Crystal & Space group & Theory & Mean spins with what they induce (V) [μB] \\
\hline
tetragonal MgVRhIr intermetallic & P4mm & r²SCAN & 0.89 \\